Simulation summary

## Li6N4Ru in #137
hybrid DFT (HSE06) results
largest unsigned sphere-projected magnetic moment among ruthenium sites: 0.83 μ_B
largest unsigned sphere-projected magnetic moment among nitrogen sites: 0.13 μ_B

## AgGa8Zn6 in #148
DFT (r2SCAN) results
minimum Zn–Ga interatomic distance: 2.60 angstrom
minimum Ag–Ga interatomic distance: 2.61 angstrom

## Ag2BaCs2I6 in #12
r²SCAN+rVV10 results
Cs-site Vzz: -1.39 ×10²¹ V/m²
asymmetry parameter of the electric field gradient at Cs: 0.36
absolute value of the nuclear quadrupole coupling constant of cesium: 0.116 MHz
highest ν_NQR(Cs): 0.024 MHz
Ag-site Vzz: 12.8 ×10²¹ V/m²
asymmetry parameter of the electric field gradient at Ag: 0.29

## Fe4TaW in #216
DFT (r2SCAN) results
shortest Fe–Fe distance: 2.40 angstrom
minimum Ta–Fe interatomic distance: 2.82 angstrom
minimum W–Fe interatomic distance: 2.82 angstrom

## Ca13Ir2 in #2
DFT (r2SCAN) results
elastic stiffness constant C45: 0.8 GPa
elastic stiffness constant C46: -1.1 GPa
elastic stiffness constant C56: 1.0 GPa

## C14H14N4O4 in #2
r²SCAN+rVV10 results
density of states effective mass for electrons: 6.3 m_e
NC (300 K): 3.9e+20 per cm³
energy separation between the two lowest conduction bands: 2.01 eV
hole density-of-states effective mass: 23 m_e
Nv at 300 K: 2.7e+21 per cm³
energy offset between the first and second valence bands: 0.23 eV

## Cu2Ge in #129
DFT (r2SCAN) results
interband imaginary permittivity ε″ at 3 eV: 14
interband imaginary permittivity ε″ at 5 eV: 7.9

## Co5Si in #59
DFT (r2SCAN) results
saturation magnetisation μ_0M_s: 1.48 T
spin polarization ratio at the Fermi level: -58 %